## a single W adatom on two layers of pseudomorphic Ag on W(110)
r2SCAN+rVV10 results
remark: a lower site may have been missed; the added element's arrangement is assumed
closest Ag separation at the diffusion saddle point (lowest-barrier hop): 2.70 angstrom
height above the topmost atom of the clean surface at the saddle point of the lowest-barrier hop: 2.16 angstrom
Bader charge at the saddle point of the lowest-barrier hop: 0.22 e
absolute value of the Hirshfeld-projected spin moment on the adatom, easiest-hop TS: 4.33 μB